Q: What does PBE+D3(BJ) give for Sn4S5Te2Se (Pm)?
A: The volumetric mass density is 5.317 g/cm³, the mean nearest-neighbour (NN) spacing is 2.668 Å, the cell parameter a is 6.597 Å, the b-axis lattice constant is 3.759 Å, the c-axis length is 12.21 Å and the β (conventional cell) is 90.19 degrees.